Crystal & Symmetry & System & observed & Theory & Remark & Result \\
\hline
ScGa$_2$AlO$_6$ & #123 & - & - & MACE-MPA-0 (machine-learned potential) & - & lowest zone-center optical phonon frequency (negative if imaginary) -291.1 cm-1 \\
Ge & I4/mmm & - & - & Tersoff (force field) & - & lowest zone-center optical phonon frequency (negative if imaginary) 155.3 cm-1 \\
wurtzite gallium(III) nitride & - & ε$_{biax}$ = +1.5% in the (0001) plane, all other strains zero & - & Tersoff (force field) & - & lowest zone-center optical phonon frequency (negative if imaginary) 153.2 cm-1 \\
In2Ga5N7 & I-4m2 & - & - & SevenNet-0+D3(BJ) (machine-learned potential) & - & lowest zone-center optical phonon frequency (negative if imaginary) 71.15 cm-1 \\
MgCdS$_2$ & #156 & - & - & PET-OMat-S (machine-learned potential) & - & lowest zone-center optical phonon frequency (negative if imaginary) 65.14 cm-1 \\
CdCl$_2$ (cadmium(II) chloride) & - & free-standing 2D crystal & - & DFT-PBE & - & lowest zone-center optical phonon frequency (negative if imaginary) 114.5 cm-1 \\
Ta6PtAl & P-4m2 & - & - & PET-OMat-S (machine-learned potential) & - & lowest zone-center optical phonon frequency (negative if imaginary) 53.62 cm-1 \\
LiAl (lithium aluminide) & #227 & constrained to the LiGa lattice & - & SevenNet-l3i5 (machine-learned potential) & - & lowest zone-center optical phonon frequency (negative if imaginary) 246.6 cm-1 \\
TiAl$_3$ (titanium trialuminide) & #123 & - & - & DFT-PBE & - & lowest zone-center optical phonon frequency (negative if imaginary) 93.01 cm-1 \\
GaAlPAs & #25 & under uniaxial strain of -0.8% in the [010] direction & - & DFT-PBEsol & - & lowest zone-center optical phonon frequency (negative if imaginary) 93.48 cm-1 \\
wurtzite magnesia & - & under uniaxial strain of +1.6% in the [11-20] direction & unstrained MgO (Fm-3m): electronic permittivity 2.945 & DFT-PBEsol & - & lowest zone-center optical phonon frequency (negative if imaginary) 207.6 cm-1; average electronic part of the relative permittivity 3.018 \\
Mo$_3$WS$_8$ & #44 & - & - & PET-OMat-S+D3(BJ) (machine-learned potential) & - & lowest zone-center optical phonon frequency (negative if imaginary) 26.31 cm-1 \\
LuGa$_3$ & #221 & under uniaxial strain of +4.5% in the [111] direction & - & PET-OMat-S (machine-learned potential) & - & lowest zone-center optical phonon frequency (negative if imaginary) 68.13 cm-1 \\
TaNb$_3$As$_2$Bi$_2$ & #8 & - & - & PET-OMat-S (machine-learned potential) & - & lowest zone-center optical phonon frequency (negative if imaginary) 76.10 cm-1 \\
InGaAs$_2$ & #156 & - & - & PET-OMat-S (machine-learned potential) & - & lowest zone-center optical phonon frequency (negative if imaginary) 43.36 cm-1 \\
TaIrCo$_2$ & #123 & - & - & DFT (LDA) & - & lowest zone-center optical phonon frequency (negative if imaginary) 127.7 cm-1 \\
BaAl$_2$ZrO$_6$ & #121 & - & - & SevenNet-l3i5 (machine-learned potential) & - & lowest zone-center optical phonon frequency (negative if imaginary) -200.4 cm-1 \\
Cs$_4$TiSe$_4$ & #215 & - & - & DFT-PBEsol & - & lowest zone-center optical phonon frequency (negative if imaginary) 22.82 cm-1; average electronic part of the relative permittivity 4.123 \\
CsKCa$_2$P$_2$ & #47 & - & - & PET-MAD-S 1.6 (machine-learned potential) & - & lowest zone-center optical phonon frequency (negative if imaginary) 26.86 cm-1 \\
ZrPtP$_2$Cl$_2$ & #10 & - & - & MACE-MPA-0 (machine-learned potential) & - & lowest zone-center optical phonon frequency (negative if imaginary) -160.3 cm-1 \\
antiperovskite La$_3$InN & - & -3% biaxial strain parallel to (001) & - & optB88-vdW & doubtful: the pseudopotential, basis or grid may have caused an error & lowest zone-center optical phonon frequency (negative if imaginary) 79.51 cm-1 \\
TaVS$_5$ & #107 & - & - & PET-OMAD-S (machine-learned potential) & - & lowest zone-center optical phonon frequency (negative if imaginary) -44.67 cm-1 \\
Al$_3$V$_3$As$_8$ & #174 & - & - & MACE-MPA-0 (machine-learned potential) & - & lowest zone-center optical phonon frequency (negative if imaginary) -82.98 cm-1 \\
B2 MgAg & Pm-3m & +0.75% biaxial strain in the (111) plane & - & vdW-DF-C09 & - & lowest zone-center optical phonon frequency (negative if imaginary) 210.8 cm-1 \\
rock salt titanium mononitride & - & +1.5% biaxial strain parallel to (001) & - & DFT-PBEsol & - & lowest zone-center optical phonon frequency (negative if imaginary) 488.8 cm-1 \\
InGa2As3 & Imm2 & +1.5% uniaxial strain along [001] & - & GFN1-xTB (tight binding) & - & lowest zone-center optical phonon frequency (negative if imaginary) 37.37 cm-1 \\
MoSSe & - & free-standing 2D crystal, biaxial in-plane strain ε = +1% & - & DFT-r2SCAN & - & lowest zone-center optical phonon frequency (negative if imaginary) 128.8 cm-1 \\
GeSiO$_4$ & #65 & -0.75% biaxial strain parallel to (001) & - & PET-OMat-S (machine-learned potential) & - & lowest zone-center optical phonon frequency (negative if imaginary) 155.0 cm-1 \\
KBiHf2O6 & Amm2 & - & - & MACE-MPA-0 (machine-learned potential) & - & lowest zone-center optical phonon frequency (negative if imaginary) 39.23 cm-1 \\
wurtzite cadmium selenide & #186 & +0.75% biaxial strain parallel to (0001) & - & Stillinger-Weber (force field) & - & lowest zone-center optical phonon frequency (negative if imaginary) 73.63 cm-1 \\
TiSiO$_4$ (titanium orthosilicate) & #65 & -1.6% biaxial strain parallel to (010) & - & rigid-ion Morse (force field) & - & lowest zone-center optical phonon frequency (negative if imaginary) 122.8 cm-1 \\
CdZnTe$_2$ & #115 & - & - & DFT (LDA) & - & lowest zone-center optical phonon frequency (negative if imaginary) 38.21 cm-1 \\